Computed values

crystal, space group, theory, modulus of elasticity in shear [GPa], Young's modulus [GPa]
W2Ni21B6, Fm-3m, r2SCAN meta-GGA, 105, 278
La3Ga, Pm-3m, r2SCAN meta-GGA, 18, 46
stannite Cu2CdSnS4, -, r2SCAN meta-GGA, 26, 69
ErPtP, P-6m2, r2SCAN meta-GGA, 51, 138
Sc3MgIn4, I4/mmm, r2SCAN meta-GGA, 43, 107
Ti2ZnN MAX phase, -, r2SCAN meta-GGA, 103, 253
Zn4OS3, P-43m, r2SCAN meta-GGA, 37, 97
Ni2AuSn4, R-3m, r2SCAN+rVV10, 46, 121
Ta3VO8, Cm, r2SCAN meta-GGA, 60, 159
YScSe2, R3m, r2SCAN+rVV10, 52, 130
BaMnGaF7, C2/c, r2SCAN meta-GGA, 28, 74
Sr2Zn3Ge, Pmm2, r2SCAN+rVV10, 29, 73